compound  symmetry  system  functional  volume [Å³ per atom]
BaGd2Se3  C2/m  biaxially strained by -0.8% in the (100) plane  MACE-MPA-0 (machine-learned potential)  28